DFT results

formula, system, method, remark, initial-state Zn 1s binding-energy shift (relative to its element's mean in the defect-free film) [eV], initial-state Zn 1s binding-energy shift (relative to the same atom without the defect) [eV]
amorphous InGaZnO4, "Zn atom (bonded to 4 O; 2.82 Å from the defect) at an O vacancy (charge 0; the missing O was bonded to 1 In, 1 Ga and 1 Zn; nearest metals In at 1.4 Å, Ga at 1.6 Å, Zn at 2.3 Å, Zn at 2.8 Å and Zn at 3.0 Å)", DFT (r2SCAN), not checked against measurements; a learned potential made the glass; with the core hole its sign may differ, 0.10, 0.13